Ti3Sn [Pm-3m], +1.2% biaxial strain in the (110) plane
functional: r²SCAN
crystallographic density Dx: 5.973 g/cm³
average nearest-neighbour interatomic distance: 2.917 Å
shortest bond length from Sn to its first coordination sphere: 2.917 Å
longest Sn–neighbour distance in the first coordination sphere: 2.973 Å
lattice strain Δd/d0 of the (110) planes: -0.691 %
expt.: unstrained Ti3Sn (P63/mmc): density 6 g/cm³

CdHfF6 [R-3, no. 148]
functional: PBEsol
crystallographic density Dx: 4.571 g/cm³
average nearest-neighbour interatomic distance: 2.016 Å
a: 5.916 Å
lattice constant c: 14.56 Å
average distance from the Cd site to its 6 nearest neighbors: 2.216 Å

AlSe2 [Pa-3, no. 205]
functional: r2SCAN+D3(BJ)
crystallographic density Dx: 5.228 g/cm³
average nearest-neighbour interatomic distance: 2.541 Å
a: 6.171 Å
minimum Al–neighbor distance d_min: 2.541 Å

Sc6RuSe2 [P-62m, no. 189]
functional: r²SCAN
crystallographic density Dx: 4.853 g/cm³
average nearest-neighbour interatomic distance: 2.791 Å
a: 7.453 Å
lattice constant c: 3.761 Å
average distance from the Ru site to its 6 nearest neighbors: 2.635 Å

Ru3PdGa4 [R-3m, no. 166]
functional: r²SCAN
crystallographic density Dx: 10.46 g/cm³
average nearest-neighbour interatomic distance: 2.574 Å
a: 4.257 Å
lattice constant c: 20.89 Å
average distance from the Pd site to its 14 nearest neighbors: 2.782 Å

Y2CoNi4Sn3 [P-4m2, no. 115]
functional: PBEsol
crystallographic density Dx: 7.835 g/cm³
average nearest-neighbour interatomic distance: 2.594 Å
a: 4.114 Å
lattice constant c: 10.37 Å
average distance from the Sn site to its first coordination shell: 2.472 Å

Mn3Al [P4/mmm, no. 123]
functional: r²SCAN
crystallographic density Dx: 7.153 g/cm³
average nearest-neighbour interatomic distance: 2.407 Å
a: 2.766 Å
lattice constant c: 5.818 Å
average distance from the Mn site to its 14 nearest neighbors: 2.588 Å

ZrNb [Pmm2]
functional: PBEsol
crystallographic density Dx: 7.815 g/cm³
average nearest-neighbour interatomic distance: 2.888 Å
a: 4.754 Å
b lattice parameter: 4.776 Å
lattice constant c: 6.894 Å
average distance from the Zr site to its 8 nearest neighbors: 2.967 Å

Fe3Ge [Pm-3m], +1% biaxial strain in the (001) plane
functional: r²SCAN
crystallographic density Dx: 8.050 g/cm³
average nearest-neighbour interatomic distance: 2.587 Å
shortest bond length from Ge to its first coordination sphere: 2.587 Å
longest Ge–neighbour distance in the first coordination sphere: 2.617 Å
lattice strain Δd/d0 of the (001) planes: -1.354 %

TaWCSi [R3m, no. 160]
functional: r²SCAN
crystallographic density Dx: 12.40 g/cm³
average nearest-neighbour interatomic distance: 2.272 Å
a: 3.105 Å
lattice constant c: 19.47 Å
average distance from the Ta site to its 3 nearest neighbors: 2.169 Å

Zr3ZnN2 [P6_3/mmc, no. 194]
functional: r²SCAN
crystallographic density Dx: 6.837 g/cm³
average nearest-neighbour interatomic distance: 2.367 Å
a: 3.293 Å
lattice constant c: 18.99 Å
average distance from the Zr site to its first coordination shell: 2.285 Å

Mn3Si [P63/mmc]
functional: PBEsol
remark: not the ground state
crystallographic density Dx: 7.323 g/cm³
average nearest-neighbour interatomic distance: 2.470 Å
a: 4.998 Å
lattice constant c: 4.043 Å
average distance from the Si site to its 12 nearest neighbors: 2.498 Å
expt.: Mn3Si (cubic, Fm-3m): density 6.6 g/cm³